First-principles data

With r²SCAN with a full core hole, we obtain for an O atom (neighbours Ga at 1.79 Å (which has 3 O), Ga at 1.87 Å (4 O), Zn at 2.01 Å (4 O); 3.62 Å from the defect) at an O vacancy (charge +2; the missing O was bonded to 1 In, 1 Ga and 1 Zn; nearest metals In at 2.1 Å, Zn at 2.3 Å, Ga at 2.6 Å, Ga at 3.7 Å and Ga at 3.9 Å) in amorphous 1:2:1 indium-gallium-zinc oxide (1 eV broadening, energy scale calibrated to ZnO's measured peak) (remark: such values missed their lab check; a learned potential made the glass) an onset of the O K-edge absorption (where the cross-section reaches 0.25 Mb) of 531.89 eV, a centroid of the O K-edge absorption (over 528 to 548 eV) of 538.80 eV, a peak energy of the O K-edge absorption (1st of 2 peaks) of 534.1 eV and a peak energy of the O K-edge absorption (2nd of 2 peaks) of 538.3 eV.
With r²SCAN with a full core hole, we obtain for the mean spectrum of 8 random O atoms in amorphous 3:2:1 indium-gallium-zinc oxide (defect-free, quenched sample 7, 1 eV broadening, energy scale calibrated to ZnO's measured peak) (remark: such values missed their lab check; a learned potential made the glass) an onset of the O K-edge absorption (where the cross-section reaches 0.25 Mb) of 531.83 eV, a centroid of the O K-edge absorption (over 528 to 548 eV) of 538.54 eV, a peak energy of the O K-edge absorption (1st of 2 peaks) of 533.7 eV and a peak energy of the O K-edge absorption (2nd of 2 peaks) of 538.1 eV.
Calculations on an O atom (neighbours In at 2.11 Å (which has 5 O), In at 2.17 Å (6 O), In at 2.17 Å (6 O), In at 2.22 Å (6 O)) in amorphous 2:1:3 indium-gallium-zinc oxide (defect-free, quenched sample 7, 1 eV broadening, energy scale calibrated to ZnO's measured peak) with LAK with a full core hole on r²SCAN geometries (remark: such values missed their lab check; a learned potential made the glass) yield an onset of the O K-edge absorption (where the cross-section reaches 0.25 Mb) of 531.68 eV, a centroid of the O K-edge absorption (over 528 to 548 eV) of 538.37 eV, a peak energy of the O K-edge absorption (1st of 3 peaks) of 533.4 eV, a peak energy of the O K-edge absorption (2nd of 3 peaks) of 536.2 eV and a peak energy of the O K-edge absorption (3rd of 3 peaks) of 539.1 eV.
With LAK with a full core hole on r²SCAN geometries, we obtain for an O atom (of a hydroxyl; neighbours Ga at 1.90 Å (which has 4 O), Ga at 1.95 Å (5 O); H at 1.002 Å; 1.0 Å from the defect) at interstitial H (charge +1; as a hydroxyl; nearest metals Ga at 2.2 Å, Ga at 2.4 Å, Ga at 2.5 Å, In at 2.9 Å and Ga at 3.3 Å) in amorphous In-Ga-O with In:Ga = 1:2 (1 eV broadening, energy scale calibrated to ZnO's measured peak) (remark: such values missed their lab check; a learned potential made the glass) an onset of the O K-edge absorption (where the cross-section reaches 0.25 Mb) of 533.63 eV, a centroid of the O K-edge absorption (over 528 to 548 eV) of 539.93 eV, a peak energy of the O K-edge absorption (1st of 2 peaks) of 537.1 eV and a peak energy of the O K-edge absorption (2nd of 2 peaks) of 539.9 eV.
With LAK with a full core hole on r²SCAN geometries, we obtain for an O atom (of a hydroxyl; neighbours Zn at 2.02 Å (which has 4 O), In at 2.19 Å (6 O), In at 2.25 Å (6 O); H at 1.017 Å; 1.02 Å from the defect) at interstitial H (charge +1; as a hydroxyl; nearest metals Ga at 2.5 Å, In at 2.6 Å, Zn at 2.7 Å, In at 2.8 Å and Ga at 2.8 Å) in amorphous 2:3:1 indium-gallium-zinc oxide (1 eV broadening, energy scale calibrated to ZnO's measured peak) (remark: such values missed their lab check; a learned potential made the glass) an onset of the O K-edge absorption (where the cross-section reaches 0.25 Mb) of 533.19 eV, a centroid of the O K-edge absorption (over 528 to 548 eV) of 539.78 eV, a peak energy of the O K-edge absorption (1st of 2 peaks) of 534.4 eV and a peak energy of the O K-edge absorption (2nd of 2 peaks) of 539.0 eV.
Calculations on an O atom (neighbours Ga at 1.82 Å (which has 4 O), Ga at 1.83 Å (4 O); 3.11 Å from the defect) at an O vacancy (charge 0; the missing O was bonded to 2 In, 1 Ga and 1 Zn; nearest metals Ga at 2.0 Å, Zn at 2.5 Å, In at 2.6 Å, In at 2.9 Å and Zn at 3.3 Å) in low-density a-InGaZnO4 (ρ = 4.75 g/cm³) (1 eV broadening, energy scale calibrated to ZnO's measured peak) with r²SCAN with half a core hole (remark: such values missed their lab check; a learned potential made the glass) yield an onset of the O K-edge absorption (where the cross-section reaches 0.25 Mb) of 531.05 eV, a centroid of the O K-edge absorption (over 528 to 548 eV) of 538.75 eV, a peak energy of the O K-edge absorption (1st of 2 peaks) of 535.7 eV and a peak energy of the O K-edge absorption (2nd of 2 peaks) of 541.4 eV.
Calculations on an O atom (neighbours In at 2.14 Å (which has 6 O), In at 2.15 Å (5 O), In at 2.15 Å (6 O), In at 2.17 Å (6 O)) in amorphous In-Zn oxide (In:Zn = 5:1) (defect-free, quenched sample 7, rearranged to a lower form, 1 eV broadening, energy scale calibrated to ZnO's measured peak) with r²SCAN with half a core hole (remark: such values missed their lab check; a learned potential made the glass) yield an onset of the O K-edge absorption (where the cross-section reaches 0.25 Mb) of 531.76 eV, a centroid of the O K-edge absorption (over 528 to 548 eV) of 538.79 eV, a peak energy of the O K-edge absorption (1st of 4 peaks) of 533.4 eV, a peak energy of the O K-edge absorption (2nd of 4 peaks) of 535.8 eV, a peak energy of the O K-edge absorption (3rd of 4 peaks) of 540.4 eV and a peak energy of the O K-edge absorption (4th of 4 peaks) of 543.6 eV.
With LAK with a full core hole on r²SCAN geometries, we obtain for an O atom (neighbours Zn at 1.98 Å (which has 4 O), Zn at 1.98 Å (4 O), In at 2.07 Å (5 O), Zn at 2.14 Å (5 O)) in amorphous In-Zn-O with In:Zn = 1:3 (defect-free, quenched sample 4, 1 eV broadening, energy scale calibrated to ZnO's measured peak) (remark: such values missed their lab check; a learned potential made the glass) an onset of the O K-edge absorption (where the cross-section reaches 0.25 Mb) of 531.81 eV, a centroid of the O K-edge absorption (over 528 to 548 eV) of 538.55 eV, a peak energy of the O K-edge absorption (1st of 2 peaks) of 535.1 eV and a peak energy of the O K-edge absorption (2nd of 2 peaks) of 537.3 eV.
Calculations on an O atom (neighbours Ga at 1.87 Å (which has 4 O), Ga at 1.88 Å (4 O), Ga at 1.91 Å (4 O)) in amorphous Ga-Zn oxide (Ga:Zn = 1:2) (defect-free, quenched sample 3, 1 eV broadening, energy scale calibrated to ZnO's measured peak) with LAK with a full core hole on r²SCAN geometries (remark: such values missed their lab check; a learned potential made the glass) yield an onset of the O K-edge absorption (where the cross-section reaches 0.25 Mb) of 533.21 eV, a centroid of the O K-edge absorption (over 528 to 548 eV) of 538.46 eV, a peak energy of the O K-edge absorption (1st of 2 peaks) of 535.7 eV and a peak energy of the O K-edge absorption (2nd of 2 peaks) of 546.2 eV.
With r²SCAN with half a core hole, we obtain for an O atom (of a hydroxyl; neighbours Zn at 1.98 Å (which has 4 O), Zn at 2.02 Å (4 O), Zn at 2.03 Å (4 O); H at 1.008 Å; 1.01 Å from the defect) at interstitial H (charge +1; as a hydroxyl; nearest metals Zn at 2.4 Å, Zn at 2.5 Å, Zn at 2.5 Å, Zn at 2.6 Å and Zn at 2.6 Å) in amorphous Ga-Zn-O with Ga:Zn = 1:5 (1 eV broadening, energy scale calibrated to ZnO's measured peak) (remark: such values missed their lab check; a learned potential made the glass) an onset of the O K-edge absorption (where the cross-section reaches 0.25 Mb) of 533.70 eV, a centroid of the O K-edge absorption (over 528 to 548 eV) of 540.43 eV, a peak energy of the O K-edge absorption (1st of 3 peaks) of 536.6 eV, a peak energy of the O K-edge absorption (2nd of 3 peaks) of 540.3 eV and a peak energy of the O K-edge absorption (3rd of 3 peaks) of 546.2 eV.
Calculations on an O atom (neighbours Zn at 1.98 Å (which has 5 O), In at 2.06 Å (5 O), In at 2.11 Å (5 O)) in amorphous 4:1:1 indium-gallium-zinc oxide (defect-free, quenched sample 7, rearranged to a lower form, 1 eV broadening, energy scale calibrated to ZnO's measured peak) with r²SCAN with a full core hole (remark: such values missed their lab check; a learned potential made the glass) yield an onset of the O K-edge absorption (where the cross-section reaches 0.25 Mb) of 531.23 eV, a centroid of the O K-edge absorption (over 528 to 548 eV) of 538.38 eV, a peak energy of the O K-edge absorption (1st of 2 peaks) of 534.1 eV and a peak energy of the O K-edge absorption (2nd of 2 peaks) of 537.8 eV.
Calculations on an O atom (neighbours Ga at 1.85 Å (which has 4 O), Zn at 1.91 Å (4 O), In at 2.11 Å (5 O)) in amorphous 1:1:4 indium-gallium-zinc oxide (defect-free, quenched sample 5, 1 eV broadening, energy scale calibrated to ZnO's measured peak) with LAK with a full core hole on r²SCAN geometries (remark: such values missed their lab check; a learned potential made the glass) yield an onset of the O K-edge absorption (where the cross-section reaches 0.25 Mb) of 531.80 eV, a centroid of the O K-edge absorption (over 528 to 548 eV) of 538.69 eV, a peak energy of the O K-edge absorption (1st of 4 peaks) of 533.9 eV, a peak energy of the O K-edge absorption (2nd of 4 peaks) of 537.2 eV, a peak energy of the O K-edge absorption (3rd of 4 peaks) of 539.5 eV and a peak energy of the O K-edge absorption (4th of 4 peaks) of 544.9 eV.
Calculations on an O atom (of a hydroxyl; neighbours Zn at 1.99 Å (which has 4 O), Zn at 2.13 Å (4 O), In at 2.29 Å (6 O); H at 0.989 Å; 0.99 Å from the defect) at interstitial H (charge +1; as a hydroxyl; nearest metals Zn at 2.5 Å, Zn at 2.5 Å, In at 2.7 Å, In at 2.9 Å and Zn at 3.1 Å) in amorphous In-Zn-O with In:Zn = 1:2 (1 eV broadening, energy scale calibrated to ZnO's measured peak) with r²SCAN with a full core hole (remark: such values missed their lab check; a learned potential made the glass; includes a lasting rearrangement of the glass) yield an onset of the O K-edge absorption (where the cross-section reaches 0.25 Mb) of 533.59 eV, a centroid of the O K-edge absorption (over 528 to 548 eV) of 539.30 eV, a peak energy of the O K-edge absorption (1st of 3 peaks) of 535.4 eV, a peak energy of the O K-edge absorption (2nd of 3 peaks) of 538.2 eV and a peak energy of the O K-edge absorption (3rd of 3 peaks) of 545.7 eV.
With LAK with a full core hole on r²SCAN geometries, we obtain for an O atom (neighbours In at 2.07 Å (which has 5 O), In at 2.23 Å (6 O), In at 2.27 Å (6 O), In at 2.39 Å (5 O); 2.26 Å from the defect) at an O vacancy (charge +2; the missing O was bonded to 3 In and 1 Ga; nearest metals In at 2.2 Å, In at 2.3 Å, Ga at 2.4 Å, In at 2.5 Å and In at 3.3 Å) in amorphous 2:1:1 indium-gallium-zinc oxide (1 eV broadening, energy scale calibrated to ZnO's measured peak) (remark: such values missed their lab check; a learned potential made the glass) an onset of the O K-edge absorption (where the cross-section reaches 0.25 Mb) of 531.19 eV, a centroid of the O K-edge absorption (over 528 to 548 eV) of 538.17 eV, a peak energy of the O K-edge absorption (1st of 2 peaks) of 532.6 eV and a peak energy of the O K-edge absorption (2nd of 2 peaks) of 540.8 eV.
Calculations on an O atom (of a hydroxyl; neighbours Ga at 1.88 Å (which has 4 O), Ga at 1.94 Å (5 O); H at 0.976 Å; 0.98 Å from the defect) at interstitial H (charge +1; as a hydroxyl; nearest metals Ga at 2.5 Å, Ga at 2.5 Å, Ga at 2.8 Å, Ga at 2.9 Å and Ga at 3.2 Å) in amorphous Ga2O3 (1 eV broadening, energy scale calibrated to ZnO's measured peak) with r²SCAN with a full core hole (remark: such values missed their lab check; a learned potential made the glass; includes a lasting rearrangement of the glass) yield an onset of the O K-edge absorption (where the cross-section reaches 0.25 Mb) of 534.32 eV, a centroid of the O K-edge absorption (over 528 to 548 eV) of 539.62 eV, a peak energy of the O K-edge absorption (1st of 2 peaks) of 536.4 eV and a peak energy of the O K-edge absorption (2nd of 2 peaks) of 538.4 eV.
Calculations on an O atom (neighbours Ga at 1.90 Å (which has 4 O), Zn at 1.99 Å (4 O), Zn at 2.07 Å (4 O), Zn at 2.10 Å (4 O); 2.2 Å from the defect) at an O vacancy (charge +2; the missing O was bonded to 2 Ga and 1 Zn; nearest metals Ga at 2.0 Å, Zn at 2.5 Å, Zn at 3.1 Å, Ga at 3.2 Å and Zn at 3.4 Å) in amorphous 1:3:6 indium-gallium-zinc oxide (1 eV broadening, energy scale calibrated to ZnO's measured peak) with LAK with a full core hole on r²SCAN geometries (remark: such values missed their lab check; a learned potential made the glass; includes a lasting rearrangement of the glass) yield an onset of the O K-edge absorption (where the cross-section reaches 0.25 Mb) of 532.09 eV, a centroid of the O K-edge absorption (over 528 to 548 eV) of 538.61 eV, a peak energy of the O K-edge absorption (1st of 3 peaks) of 533.6 eV, a peak energy of the O K-edge absorption (2nd of 3 peaks) of 535.3 eV and a peak energy of the O K-edge absorption (3rd of 3 peaks) of 545.6 eV.
With r²SCAN with half a core hole, we obtain for an O atom (neighbours In at 2.09 Å (which has 6 O), In at 2.12 Å (6 O), In at 2.16 Å (6 O), In at 2.26 Å (6 O)) in amorphous In2O3 (defect-free, quenched sample 6, 1 eV broadening, energy scale calibrated to ZnO's measured peak) (remark: such values missed their lab check; a learned potential made the glass) an onset of the O K-edge absorption (where the cross-section reaches 0.25 Mb) of 531.79 eV, a centroid of the O K-edge absorption (over 528 to 548 eV) of 538.63 eV, a peak energy of the O K-edge absorption (1st of 2 peaks) of 533.4 eV and a peak energy of the O K-edge absorption (2nd of 2 peaks) of 540.4 eV.
With LAK with a full core hole on r²SCAN geometries, we obtain for an O atom (neighbours Ga at 1.82 Å (which has 4 O), Zn at 1.95 Å (4 O), Ga at 2.01 Å (4 O); 2.88 Å from the defect) at an O vacancy (charge 0; the missing O was bonded to 3 Ga; nearest metals Ga at 1.5 Å, Ga at 1.5 Å, Ga at 2.0 Å, Ga at 3.2 Å and Zn at 3.3 Å) in amorphous Ga-Zn oxide (Ga:Zn = 5:1) (1 eV broadening, energy scale calibrated to ZnO's measured peak) (remark: such values missed their lab check; a learned potential made the glass) an onset of the O K-edge absorption (where the cross-section reaches 0.25 Mb) of 531.69 eV, a centroid of the O K-edge absorption (over 528 to 548 eV) of 538.19 eV, a peak energy of the O K-edge absorption (1st of 2 peaks) of 535.1 eV and a peak energy of the O K-edge absorption (2nd of 2 peaks) of 539.0 eV.
With r²SCAN with half a core hole, we obtain for an O atom (neighbours Ga at 1.92 Å (which has 4 O), Ga at 1.93 Å (4 O), Zn at 2.08 Å (4 O), Ga at 2.18 Å (5 O)) in amorphous Ga-Zn-O with Ga:Zn = 1:1 (defect-free, quenched sample 3, 1 eV broadening, energy scale calibrated to ZnO's measured peak) (remark: such values missed their lab check; a learned potential made the glass) an onset of the O K-edge absorption (where the cross-section reaches 0.25 Mb) of 533.28 eV, a centroid of the O K-edge absorption (over 528 to 548 eV) of 538.66 eV, a peak energy of the O K-edge absorption (1st of 2 peaks) of 535.4 eV and a peak energy of the O K-edge absorption (2nd of 2 peaks) of 537.2 eV.
With r²SCAN with half a core hole, we obtain for an O atom (neighbours Ga at 1.82 Å (which has 4 O), Zn at 1.97 Å (4 O), Zn at 2.02 Å (5 O), Zn at 2.03 Å (5 O)) in amorphous In-Ga-Zn oxide (In:Ga:Zn = 5:1:6) (defect-free, quenched sample 7, rearranged to a lower form, 1 eV broadening, energy scale calibrated to ZnO's measured peak) (remark: such values missed their lab check; a learned potential made the glass) an onset of the O K-edge absorption (where the cross-section reaches 0.25 Mb) of 532.92 eV, a centroid of the O K-edge absorption (over 528 to 548 eV) of 538.92 eV and a peak energy of the O K-edge absorption (the only peak) of 536.7 eV.
Calculations on an O atom (neighbours Zn at 1.99 Å (which has 4 O), Zn at 1.99 Å (4 O), In at 2.16 Å (5 O), In at 2.17 Å (6 O)) in amorphous In-Zn-O with In:Zn = 1:1 (defect-free, quenched sample 6, 1 eV broadening, energy scale calibrated to ZnO's measured peak) with r²SCAN with half a core hole (remark: such values missed their lab check; a learned potential made the glass) yield an onset of the O K-edge absorption (where the cross-section reaches 0.25 Mb) of 531.68 eV, a centroid of the O K-edge absorption (over 528 to 548 eV) of 538.79 eV, a peak energy of the O K-edge absorption (1st of 2 peaks) of 533.7 eV and a peak energy of the O K-edge absorption (2nd of 2 peaks) of 537.6 eV.
With LAK with a full core hole on r²SCAN geometries, we obtain for an O atom (neighbours Ga at 1.82 Å (which has 4 O), Zn at 2.06 Å (4 O), Zn at 2.06 Å (4 O), Zn at 2.07 Å (4 O)) in amorphous In-Ga-Zn oxide (In:Ga:Zn = 1:1:2) (defect-free, quenched sample 7, 1 eV broadening, energy scale calibrated to ZnO's measured peak) (remark: such values missed their lab check; a learned potential made the glass) an onset of the O K-edge absorption (where the cross-section reaches 0.25 Mb) of 532.14 eV, a centroid of the O K-edge absorption (over 528 to 548 eV) of 538.81 eV, a peak energy of the O K-edge absorption (1st of 3 peaks) of 534.8 eV, a peak energy of the O K-edge absorption (2nd of 3 peaks) of 539.4 eV and a peak energy of the O K-edge absorption (3rd of 3 peaks) of 543.9 eV.
Calculations on an O atom (of a hydroxyl; neighbours Zn at 1.96 Å (which has 4 O), Zn at 2.01 Å (4 O), In at 2.28 Å (6 O); H at 0.981 Å; 0.98 Å from the defect) at interstitial H (charge +1; as a hydroxyl; nearest metals Zn at 2.5 Å, Zn at 2.5 Å, Ga at 2.5 Å, In at 2.7 Å and In at 3.2 Å) in amorphous 2:1:2 indium-gallium-zinc oxide (1 eV broadening, energy scale calibrated to ZnO's measured peak) with LAK with a full core hole on r²SCAN geometries (remark: such values missed their lab check; a learned potential made the glass) yield an onset of the O K-edge absorption (where the cross-section reaches 0.25 Mb) of 533.89 eV, a centroid of the O K-edge absorption (over 528 to 548 eV) of 539.35 eV and a peak energy of the O K-edge absorption (the only peak) of 536.7 eV.
With LAK with a full core hole on r²SCAN geometries, we obtain for an O atom (neighbours Ga at 1.83 Å (which has 4 O), Ga at 1.88 Å (5 O), Ga at 1.95 Å (5 O)) in amorphous In-Ga-Zn oxide (In:Ga:Zn = 1:4:1) (defect-free, quenched sample 4, 1 eV broadening, energy scale calibrated to ZnO's measured peak) (remark: such values missed their lab check; a learned potential made the glass) an onset of the O K-edge absorption (where the cross-section reaches 0.25 Mb) of 532.45 eV, a centroid of the O K-edge absorption (over 528 to 548 eV) of 539.40 eV, a peak energy of the O K-edge absorption (1st of 2 peaks) of 533.9 eV and a peak energy of the O K-edge absorption (2nd of 2 peaks) of 539.3 eV.
Calculations on an O atom (neighbours Ga at 1.87 Å (which has 4 O), Ga at 1.94 Å (5 O), Ga at 1.96 Å (5 O)) in amorphous In-Ga-O with In:Ga = 1:5 (defect-free, quenched sample 7, 1 eV broadening, energy scale calibrated to ZnO's measured peak) with r²SCAN with a full core hole (remark: such values missed their lab check; a learned potential made the glass) yield an onset of the O K-edge absorption (where the cross-section reaches 0.25 Mb) of 532.55 eV, a centroid of the O K-edge absorption (over 528 to 548 eV) of 538.69 eV, a peak energy of the O K-edge absorption (1st of 3 peaks) of 535.0 eV, a peak energy of the O K-edge absorption (2nd of 3 peaks) of 540.6 eV and a peak energy of the O K-edge absorption (3rd of 3 peaks) of 543.1 eV.
Calculations on an O atom (neighbours Ga at 1.98 Å (which has 6 O), In at 2.10 Å (6 O), In at 2.14 Å (6 O)) in amorphous In-Ga-O with In:Ga = 2:1 (defect-free, quenched sample 2, 1 eV broadening, energy scale calibrated to ZnO's measured peak) with r²SCAN with a full core hole (remark: such values missed their lab check; a learned potential made the glass) yield an onset of the O K-edge absorption (where the cross-section reaches 0.25 Mb) of 531.05 eV, a centroid of the O K-edge absorption (over 528 to 548 eV) of 538.40 eV, a peak energy of the O K-edge absorption (1st of 4 peaks) of 533.6 eV, a peak energy of the O K-edge absorption (2nd of 4 peaks) of 537.4 eV, a peak energy of the O K-edge absorption (3rd of 4 peaks) of 540.0 eV and a peak energy of the O K-edge absorption (4th of 4 peaks) of 545.7 eV.
Calculations on an O atom (neighbours Ga at 1.93 Å (which has 4 O), Ga at 1.93 Å (4 O), Zn at 1.99 Å (4 O), Zn at 2.16 Å (4 O); 1.76 Å from the defect) at an O vacancy (charge +2; the missing O was bonded to 1 In, 1 Ga and 2 Zn; nearest metals Ga at 2.0 Å, Zn at 2.1 Å, Zn at 2.5 Å, In at 2.7 Å and Ga at 3.5 Å) in amorphous In-Ga-Zn oxide (In:Ga:Zn = 1:3:2) (1 eV broadening, energy scale calibrated to ZnO's measured peak) with r²SCAN with half a core hole (remark: such values missed their lab check; a learned potential made the glass; includes a lasting rearrangement of the glass) yield an onset of the O K-edge absorption (where the cross-section reaches 0.25 Mb) of 532.87 eV, a centroid of the O K-edge absorption (over 528 to 548 eV) of 539.01 eV, a peak energy of the O K-edge absorption (1st of 3 peaks) of 535.5 eV, a peak energy of the O K-edge absorption (2nd of 3 peaks) of 537.7 eV and a peak energy of the O K-edge absorption (3rd of 3 peaks) of 544.4 eV.
With LAK with a full core hole on r²SCAN geometries, we obtain for an O atom (of a hydroxyl; neighbours Zn at 2.11 Å (which has 4 O), In at 2.35 Å (6 O), In at 2.44 Å (6 O); H at 0.972 Å; 0.97 Å from the defect) at interstitial H (charge +1; as a hydroxyl; nearest metals Zn at 2.4 Å, In at 2.8 Å, In at 2.8 Å, In at 2.9 Å and In at 3.2 Å) in amorphous In-Zn oxide (In:Zn = 2:1) (1 eV broadening, energy scale calibrated to ZnO's measured peak) (remark: such values missed their lab check; a learned potential made the glass) an onset of the O K-edge absorption (where the cross-section reaches 0.25 Mb) of 533.16 eV, a centroid of the O K-edge absorption (over 528 to 548 eV) of 538.83 eV, a peak energy of the O K-edge absorption (1st of 3 peaks) of 535.5 eV, a peak energy of the O K-edge absorption (2nd of 3 peaks) of 539.0 eV and a peak energy of the O K-edge absorption (3rd of 3 peaks) of 540.7 eV.
Calculations on an O atom (neighbours Ga at 1.85 Å (which has 4 O), Ga at 1.92 Å (4 O), Ga at 1.96 Å (5 O); 2.21 Å from the defect) at an O vacancy (charge +2; the missing O was bonded to 3 Ga; nearest metals Ga at 2.0 Å, Ga at 2.2 Å, Ga at 2.4 Å, Zn at 3.1 Å and Ga at 3.1 Å) in amorphous Ga-Zn oxide (Ga:Zn = 2:1) (1 eV broadening, energy scale calibrated to ZnO's measured peak) with r²SCAN with half a core hole (remark: such values missed their lab check; a learned potential made the glass) yield an onset of the O K-edge absorption (where the cross-section reaches 0.25 Mb) of 532.96 eV, a centroid of the O K-edge absorption (over 528 to 548 eV) of 539.19 eV, a peak energy of the O K-edge absorption (1st of 3 peaks) of 535.0 eV, a peak energy of the O K-edge absorption (2nd of 3 peaks) of 539.5 eV and a peak energy of the O K-edge absorption (3rd of 3 peaks) of 542.6 eV.
With r²SCAN with half a core hole, we obtain for an O atom (neighbours Ga at 1.96 Å (which has 4 O), Zn at 2.00 Å (4 O), Ga at 2.01 Å (5 O), In at 2.40 Å (6 O)) in amorphous 4:2:3 indium-gallium-zinc oxide (defect-free, quenched sample 5, 1 eV broadening, energy scale calibrated to ZnO's measured peak) (remark: such values missed their lab check; a learned potential made the glass) an onset of the O K-edge absorption (where the cross-section reaches 0.25 Mb) of 532.43 eV, a centroid of the O K-edge absorption (over 528 to 548 eV) of 538.72 eV, a peak energy of the O K-edge absorption (1st of 2 peaks) of 534.7 eV and a peak energy of the O K-edge absorption (2nd of 2 peaks) of 538.5 eV.
Calculations on an O atom (neighbours Zn at 2.01 Å (which has 4 O), In at 2.12 Å (5 O), In at 2.15 Å (5 O), In at 2.18 Å (5 O)) in amorphous In-Ga-Zn oxide (In:Ga:Zn = 3:1:1) (defect-free, quenched sample 6, 1 eV broadening, energy scale calibrated to ZnO's measured peak) with r²SCAN with half a core hole (remark: such values missed their lab check; a learned potential made the glass) yield an onset of the O K-edge absorption (where the cross-section reaches 0.25 Mb) of 532.02 eV, a centroid of the O K-edge absorption (over 528 to 548 eV) of 538.57 eV, a peak energy of the O K-edge absorption (1st of 2 peaks) of 534.2 eV and a peak energy of the O K-edge absorption (2nd of 2 peaks) of 538.4 eV.
With r²SCAN with a full core hole, we obtain for an O atom (neighbours Ga at 1.89 Å (which has 4 O), Ga at 1.97 Å (4 O), In at 2.23 Å (6 O), In at 2.43 Å (5 O); 3.97 Å from the defect) at an O vacancy (charge +2; the missing O was bonded to 2 In and 2 Ga; nearest metals Ga at 2.0 Å, Ga at 2.1 Å, In at 2.6 Å, In at 2.7 Å and In at 3.6 Å) in amorphous In-Ga-O with In:Ga = 3:1 (1 eV broadening, energy scale calibrated to ZnO's measured peak) (remark: such values missed their lab check; a learned potential made the glass) an onset of the O K-edge absorption (where the cross-section reaches 0.25 Mb) of 532.60 eV, a centroid of the O K-edge absorption (over 528 to 548 eV) of 538.31 eV, a peak energy of the O K-edge absorption (1st of 2 peaks) of 534.5 eV and a peak energy of the O K-edge absorption (2nd of 2 peaks) of 539.2 eV.